r2SCAN run on PbZnTe2 (R-3m, no. 166), 4 GPa finished: cell length a = 4.190 Å, lattice constant c = 21.21 Å, density = 8.153 g/cm^3, mean distance to the closest neighbouring atom = 2.926 Å, minimum first-shell coordination distance d_min of Zn = 2.847 Å, d_max from Zn to its first coordination shell = 2.847 Å
PBE+U run on AgMnBO3 (C2/c) finished: cell length a = 5.696 Å, b-axis lattice constant = 9.557 Å, lattice constant c = 10.77 Å, β (conventional cell) = 93.40 deg